Computed values

ordered Hf0.5Zr0.5O2 [No. 7], C–Mg defect pair (C_O–Mg_Hf), polar orthorhombic phase, Hf and Zr in alternate (001) planes, charge +1, spin 1/2, on the O site with 2 Hf and 1 Zr at a mean 2.11 Å, about C1 symmetry, nucleus: Mg with 6 O at 1.95 to 2.31 Å and 1 C at 2.23 Å, part of the defect, 2.23 Å from the atom with the most spin by PBEsol on HSE06 geometries (remark: this charge is never the stable one) => CQ(²⁵Mg) -8.26 MHz, ∫(ρ↑ − ρ↓) dV over the atom's Voronoi cell 0.019 electrons
rock salt magnesia, Sc–vacancy defect pair (Sc_Mg–V_O), charge 0, spin 1/2, about C2v symmetry, nucleus: Mg with 5 O at 2.07 to 2.14 Å, 2.93 Å from the atom with the most spin, mean of 2 alike by hybrid DFT (HSE06) => CQ(²⁵Mg) -3.34 MHz, electric field gradient asymmetry parameter 0.10, ∫(ρ↑ − ρ↓) dV over the atom's Voronoi cell 0.079 electrons, Ns↑ − Ns↓ in the atom's PAW sphere 0.009 electrons, site-projected net spin of p character (PAW sphere) 0.008 electrons, d-projected spin magnetization within the atom's PAW sphere 0.003 electrons
sapphire (aluminum oxide), Mg–Zr defect pair (Mg_Al–Zr_Al), charge -1, spin 1/2, about C1 symmetry, nucleus: Mg with 6 O at 1.92 to 2.13 Å, part of the defect, 2.83 Å from the atom with the most spin by r2SCAN on HSE06 geometries => CQ(²⁵Mg) -4.47 MHz, ∫(ρ↑ − ρ↓) dV over the atom's Voronoi cell 0.004 electrons